According to r2SCAN+rVV10, LiBiSe<sub>2</sub> (I4<sub>1</sub>/amd, tetragonal) has a net magnetic moment μ of 0.0 μB/atom. At the r2SCAN+U level, FeNbO<sub>4</sub> (iron(III) niobate) (Pbcn, orthorhombic) shows a formation energy from the elements of -2.4 eV atom⁻¹. At the r²SCAN level, the CaLa<sub>3</sub>ZnAl<sub>5</sub>Th<sub>4</sub>Si<sub>6</sub>O<sub>10</sub>(0001) surface (R3m, rhombohedral) shows a specific surface energy of 1.0 J/m2. At the r2SCAN+U level, Rb<sub>4</sub>Cu<sub>6</sub>O<sub>5</sub> (P6<sub>3</sub>/m, hexagonal) shows a density ρ of 4.50 g cm⁻³ and a formation energy ΔE<sub>cp</sub> relative to the most competing phases of 36 meV atom⁻¹. According to HSE06+D3, ordered Hg<sub>0.5</sub>Zn<sub>0.5</sub>Se (I-42d, tetragonal) has a theoretical direct gap E<sub>g</sub>^dir of 1.07 eV, a bandgap calculated with spin–orbit coupling (SOC) of 0.95 eV, a density ρ of 7.06 g cm⁻³ and a formation energy ΔE<sub>cp</sub> relative to the most competing phases of 5 meV atom⁻¹. At the HSE06 with spin-orbit coupling where it matters, over all directions level, chalcopyrite BeSnP<sub>2</sub> shows an electron effective mass m* of 0.35 m_0. According to r2SCAN with the coupling to phonons, NiGaSi (F-43m, cubic) has a r2SCAN Sommerfeld coefficient of 3.03 mJ/(mol K²). According to r²SCAN, TiSn<sub>5</sub>O<sub>3</sub> (P2<sub>1</sub>, monoclinic) has a formation energy from the elements of -1.3 eV atom⁻¹.